Zr$_{2}$TeSe [Pmc2$_{1}$, No. 26] / N12 / density of states within about 0.4 eV of the Fermi level: 0.471 states/eV per atom
Al3In3P2N3Sb [Pmm2], +1% biaxial strain in the (100) plane / AM05 / density of states within about 0.4 eV of the Fermi level: 0.251 states/eV per atom